* α-quartz SiO₂ in P3₂21, Fᵢ-P_Si, charge +1, C1 symmetry: PBEsol at r²SCAN's lattice mean distance from P to 4 O neighbours (for the defect's P) 1.537 Å, bond length F-Si (at the defect) 1.673 Å